First-principles data

crystal & space group & system & theory & remark & result \\
\hline
tetragonal Sc$_5$GeS$_4$ (100) surface & I4/m, No. 87 & 8.2-Å-thick slab & r2SCAN meta-GGA & - & density of states within about 0.2 eV of the Fermi level 0.448 states/eV per atom \\
orthorhombic TiIrGe (001) surface & Pnma, No. 62 & 11.0-Å-thick slab & HSE06 hybrid DFT & - & work function 4.36 eV \\
hexagonal MnCoGe (10-10) surface & P6$_3$/mmc, No. 194 & 7.0-Å-thick slab & HSE06 hybrid DFT & doubtful & work function 4.70 eV \\
trigonal Fe$_2$Si (11-20) surface & P-3m1, No. 164 & 3.9-Å-thick slab & HSE06 hybrid DFT & doubtful & work function 4.49 eV \\
monoclinic CaZnF$_5$ & C2/c, No. 15 & cadmium at the zinc position (Cd$_{\mathrm{Zn}}$), 1 out of 4 & DFT (PBEsol) & - & substitution energy 0.80 eV \\
A15 V3Ge & Pm-3n & La substituting for V, 1 in 24 & r2SCAN meta-GGA & - & density of states within about 0.4 eV of the Fermi level 1.030 states/eV per atom \\
HfZrSe4 & Pc & - & HSE06 hybrid DFT & doubtful: it includes the strain energy of another functional's geometry & energy of mixing from ZrSe2 and HfSe2 in the Pca21 structure 0.032 meV/atom \\
Ba2SrRuO6 & R-3 & S substituting for O, 1 in 18 & DFT (PBEsol) & not the ground state & density of states within about 0.4 eV of the Fermi level 0.416 states/eV per atom; spin polarisation near the Fermi level 67.05 %; net spin moment of the cell 5.984 μB; largest spin moment on one atom 1.098 μB \\
CaIr2GaSi & P4/nmm & (100) surface, 8.2 Å film & r2SCAN meta-GGA & - & density of states within about 0.2 eV of the Fermi level 0.402 states/eV per atom \\
tetragonal LaPd$_5$Al$_2$ (100) surface & I4/mmm, No. 139 & 4.2-Å-thick slab & DFT (PBEsol) & - & surface energy 1.47 J/m² \\
Zn2SiO4 & I-42d & Te substituting for Si, 1 in 4 & r2SCAN meta-GGA & - & substitution energy 7.36 eV \\
monoclinic Ta$_2$PdNiSi$_4$ & Pm, No. 6 & - & r2SCAN meta-GGA & - & lattice constant a 5.949 Å; lattice constant b 2.953 Å; lattice constant c 6.648 Å; density 9.092 g/cm³; mean distance to the nearest neighbour 2.453 Å; mean distance from Pd to its 6 nearest neighbours 2.501 Å \\
monoclinic CsKZnSn & P2$_1$/m, No. 11 & neutral tin-site vacancy (V$_{\mathrm{Sn}}$), supercell size: 32 atoms & DFT (PBEsol) & doubtful & net spin moment of the cell 0.246 μB; largest spin moment on one atom 0.011 μB \\
orthorhombic W$_5$Ag$_3$ (100) surface & Immm, No. 71 & 6.7-Å-thick slab & r2SCAN meta-GGA & doubtful: the cells may differ in a second way, such as a distortion that only some of them made, so their differences needn't come from the stated change & density of states within about 0.2 eV of the Fermi level 0.644 states/eV per atom \\
tetragonal NiCu$_2$Al & I4/mmm, No. 139 & germanium at the aluminum position (Ge$_{\mathrm{Al}}$), with 11.1% germanium & r2SCAN meta-GGA & - & density of states within about 0.4 eV of the Fermi level 0.413 states/eV per atom \\
orthorhombic Ta$_2$NbW$_3$ (010) surface & Cmmm, No. 65 & 13.6-Å-thick slab & HSE12 & - & work function 4.91 eV \\